Simulation summary

hybrid DFT (HSE06) predicts that ScSbO<sub>4</sub> (Cmmm) has a calculated E<sub>g</sub>^dir of 3.46 eV and a calculated E<sub>g</sub> (with SOC) of 3.46 eV.